Calculated properties

| Crystal | Symmetry | Case | Theory | δ(Os) relative to the ¹⁸⁹Ir source [mm/s] |
|---|---|---|---|---|
| rhombohedral Os3NiSc2 | R-3m | 189Os Mössbauer spectrum | r2SCAN | -1.71 |